First-principles data

At the r2SCAN+rVV10 level, Cl6 Cs2 Li1 Sc1 (space group P-3m1, no. 164) shows a ΔHf of -2.5 eV atom⁻¹.

At the r2SCAN+rVV10 level, Ca2 Cu1 I2 P1 (space group P63/mmc, no. 194) shows a cell volume per atom of 28 A^3/atom.

According to r2SCAN meta-GGA, Hg2 Sr1 Tl1 (space group P4/mmm, no. 123) has a net magnetic moment μ of 0.0 Bohr magnetons per atom.

At the HSE06 hybrid DFT level, La1 Na1 Te2 (space group R-3m, no. 166) shows a calculated minimum direct energy gap of 2.88 eV, a density ρ of 4.97 g/cm^3 and an energy above the convex hull of competing phases of -42 meV per atom.

According to r2SCAN+D4, averaged at 300 K, MoO3-II has a mean hole effective mass mh* of 1.79 m_0.

According to r2SCAN meta-GGA, In1 Li1 Se2 (space group Pna21, no. 33) has a minimum vertical gap Eg,dir of the model's initial r²SCAN bands of 2.21 eV. Measurements on In1 Li1 Se2 (Pna21) find a band gap of 2.86 eV.

At the r2SCAN meta-GGA level, Ca1 Cu1 P1 (space group P63/mmc, no. 194) shows an electronic contribution to the dielectric constant from r2SCAN of 11.47.

According to r2SCAN, for one domain at 0 K, Ba1 O3 Zn2 (space group Cmc21, no. 36) has an absolute value of the piezoelectric charge constant d33 along the c axis of 6.0 pC/N.

At the r2SCAN meta-GGA level, Nb2Ni (space group I4/mcm) shows a calculated energy band gap of 0.0 eV.

According to r2SCAN meta-GGA, Be1 F5 Sc1 (space group I-4, no. 82) has a net magnetic moment μ of 0.0 Bohr magnetons per atom.

At the r2SCAN+rVV10 level, Br6 Cs2 Nb1 (space group Fm-3m, no. 225) shows a net magnetic moment μ of 0.1 Bohr magnetons per atom.

At the r2SCAN meta-GGA level, LiCuZn2 (space group Pmma) shows a ΔHf of -0.1 eV atom⁻¹.

At the r2SCAN+rVV10 level, Ag1 Bi1 Li2 Se3 (space group R3m, no. 160) shows a ΔHf of -0.8 eV atom⁻¹.

At the r2SCAN meta-GGA level, Ge1 Pt1 Se1 (space group Pca21, no. 29) shows a ΔHf of -0.6 eV atom⁻¹.

According to r2SCAN meta-GGA, B1 Pt1 (space group P-3m1, no. 164) has a ΔHf of -0.2 eV atom⁻¹.

According to r2SCAN+rVV10, N1 Sr2 Tl1 (space group Cmcm, no. 63) has a density ρ of 6.36 g/cm^3, an energy above the convex hull of competing phases of -23 meV per atom, an atomization energy per atom of 3.42 eV atom⁻¹ and a Fermi-level density of states of 0.40 per eV per atom.